Simulation summary

With RPBE ΔSCF on r²SCAN+rVV10 geometries, we obtain for a C atom (bonded to 3 H and Si; one of 2 alike) of intact adsorbed SiMe2Cl2 on O-covered Ir(111) (0.25 ML, fcc sites, 2×2) (adsorbate coverage of 0.98 per nm²) (remark: not checked against measurements; at best metastable, as a reacted form is lower) a core-level C 1s binding-energy shift (relative to C bonded to 3 H and Si in gaseous SiMe2Cl2, after adding the adsorbate-free surface's work function) of -0.83 eV. With HSE06 ΔSCF on r²SCAN+rVV10 geometries, we obtain for a C atom (bonded to 3 H and N; C-N 1.47 Å; one of 9 alike) of intact adsorbed Ta(NMe2)5 on bare β-Si3N4(0001) (coverage 0.67 per nm²) (remark: not checked against measurements; the surface is metastable, as it has a lower form; at best metastable, as a reacted form is lower) a C 1s binding energy shift with respect to C bonded to 3 H and N in gaseous pentakis(dimethylamido)tantalum of 0.92 eV. Calculations on a C atom (bonded to 3 F and C; one of 2 alike) of intact adsorbed hexafluoroacetylacetone (enol) on Mo(110), with half a layer of O in threefold hollows (2×1) (coverage 0.89 per nm²) with RPBE ΔSCF on r²SCAN+rVV10 geometries (remark: not checked against measurements; at best metastable, as a reacted form is lower) yield a core-level C 1s binding-energy shift (relative to C bonded to 3 F and C in gaseous Hhfac, a mean over 2 such atoms, after adding the adsorbate-free surface's work function) of -2.17 eV. Calculations on a C atom (in CH3; bonded to 3 H, and to Ga of the surface) of reacted AlMe2Cl (split into CH3AlCl (on Ga and N) and CH3 (on Ga)) on bare GaN(10-10) (coverage 1.01 per nm²) with HSE06 ΔSCF on r²SCAN+rVV10 geometries (remark: not checked against measurements; other products may be lower) yield a ΔBE(C 1s) vs. C bonded to 3 H and Al in AlMe2Cl(g) of -1.92 eV.